Calculated properties

According to GGA-PBEsol, trigonal intermetallic MnFe2Ni9 in P-3m1 (-1.5% [11-20] uniaxial strain) has a length of lattice vector a of 4.945 angstrom, a c lattice constant of 6.073 angstrom, a calculated density of 9.066 g/cc, a mean nearest-neighbour (NN) spacing of 2.431 angstrom, a minimum first-shell distance around Ni of 2.424 angstrom and a maximum distance from Ni to its first-shell neighbors of 2.486 angstrom.

At the GGA-PBEsol level, AlB6N4P3 in Cm shows a length of lattice vector a of 8.992 angstrom, a b of 2.600 angstrom, a c lattice constant of 10.42 angstrom, a calculated density of 3.311 g/cc, a mean nearest-neighbour (NN) spacing of 1.706 angstrom and a conventional-cell β of 97.35 deg.

As measured, GaFeO3 (orthorhombic, Pna21) has a density of 5.53 g/cm³ (single crystal, X-ray density, Ga(2-x)Fe(x)O3 with x near 1, X-ray diffraction). At the GGA-PBEsol level, rhombohedral gallium iron oxide GaFeO3 in R-3 shows a length of lattice vector a of 5.030 angstrom, a c lattice constant of 13.54 angstrom, a calculated density of 5.828 g/cc and a mean nearest-neighbour (NN) spacing of 1.933 angstrom.

According to GGA-PBEsol, trigonal tin silicide Sn5Si3 in P3m1 has a length of lattice vector a of 4.297 angstrom, a c lattice constant of 14.28 angstrom, a calculated density of 4.930 g/cc, a mean nearest-neighbour (NN) spacing of 2.585 angstrom, a minimum first-shell distance around Sn of 2.606 angstrom and a maximum distance from Sn to its first-shell neighbors of 2.823 angstrom.

At the GGA-PBE level, a 2D slab of BeSiCTe shows a length of lattice vector a of 3.501 angstrom, a mean nearest-neighbour (NN) spacing of 2.029 angstrom and a thickness excluding van der Waals radii of 3.444 angstrom.

At the GGA-PBEsol level, FePt4Co3 in P-4m2 (-0.75% biaxial strain in the (001) plane) shows a length of lattice vector a of 3.713 angstrom, a c lattice constant of 7.508 angstrom, a calculated density of 16.25 g/cc, a mean nearest-neighbour (NN) spacing of 2.569 angstrom, a minimum first-shell distance around Co of 2.542 angstrom and a maximum distance from Co to its first-shell neighbors of 2.714 angstrom.

At the r²SCAN level, monoclinic hafnium zirconium vanadium nitride Hf2Zr3VN6 in C2 (+1.5% [010] uniaxial strain) shows a length of lattice vector a of 5.498 angstrom, a b of 9.738 angstrom, a c lattice constant of 5.471 angstrom, a calculated density of 9.204 g/cc, a mean nearest-neighbour (NN) spacing of 2.228 angstrom and a minimum first-shell distance around Hf of 2.205 angstrom.

According to GGA-PBE, orthorhombic thulium iron palladium carbide TmFePd3C in Pnma has a length of lattice vector a of 5.796 angstrom, a b of 5.311 angstrom and a c lattice constant of 11.72 angstrom.

According to GGA-PBE, Zn4SnGeSi2N8 in P1 (-3% biaxial strain in the (001) plane) has a length of lattice vector a of 5.075 angstrom, a b of 5.333 angstrom, a c lattice constant of 6.633 angstrom, a calculated density of 5.746 g/cc, a mean nearest-neighbour (NN) spacing of 1.837 angstrom and a minimum first-shell distance around N of 1.726 angstrom.

At the PBE+D3(BJ) level, trigonal tungsten molybdenum vanadium sulfide WMo2VS8 in P3m1 shows a length of lattice vector a of 3.148 angstrom, a c lattice constant of 23.91 angstrom, a calculated density of 5.530 g/cc, a mean nearest-neighbour (NN) spacing of 2.386 angstrom, a minimum first-shell distance around W of 2.405 angstrom and a maximum distance from W to its first-shell neighbors of 2.406 angstrom.

At the PBE+D3(BJ) level, SnReSSe3 in P3m1 (-3% biaxial strain in the (0001) plane) shows a length of lattice vector a of 3.409 angstrom, a c lattice constant of 12.55 angstrom, a calculated density of 7.544 g/cc, a mean nearest-neighbour (NN) spacing of 2.595 angstrom, a minimum first-shell distance around S of 2.407 angstrom and a maximum distance from S to its first-shell neighbors of 2.407 angstrom.

At the GGA-PBE level, monoclinic indium gallium aluminum nitride InGa2Al3N6 in Cm (external pressure of 8 GPa) shows a length of lattice vector a of 11.69 angstrom, a b of 3.178 angstrom, a c lattice constant of 7.588 angstrom, a calculated density of 5.114 g/cc, a mean nearest-neighbour (NN) spacing of 1.907 angstrom and a minimum first-shell distance around N of 1.856 angstrom.